| formula | symmetry | case | functional | net magnetization [Bohr magnetons per atom] |
|---|---|---|---|---|
| C2FeLiO6 | R32 | +0.75% [0001] uniaxial strain | PBE+U | 0.5 |
| manganese telluride | P63/mmc | (11-20) biaxial strain, ε = +1.5% | PBE | 0.0 |
| Gd2In | P63/mmc | - | PBE | 5.0 |
| nickel(II) telluride | P63/mmc | in the CrTe lattice | HSE06 | 0.8 |